Calculated properties

| Compound | System | Theory | Remark | Result |
|---|---|---|---|---|
| 4H-silicon carbide | Be–Sc complex (Be(Si)–Sc(Si)), 4H polytype, charge 0, spin 1/2, on the quasi-cubic site of Si and the quasi-cubic site of Si, about C1 symmetry, nucleus: C with 1 C at 1.50 Å, 2 Si at 1.90 to 1.91 Å and 1 Be at 1.91 Å, with the most spin | r²SCAN on HSE06 geometries | - | net spin on the atom (in its Voronoi cell) 0.244 electrons |
| the aqueous cleavage of the Si-H bond of SiH3-H by water (helped by NH3) | 3 further explicit waters, etchant at 1 mol/L, associative path | DLPNO-CCSD(T)/CBS//B3LYP-D4 plus ωB97M-V/SMD solvation | this method missed its lab check; no saddle was found, so a constrained structure stands in for it | Gibbs energy of the second transition state relative to the separated reactants (Si-H breaks, 25 °C) 109.7 kJ/mol |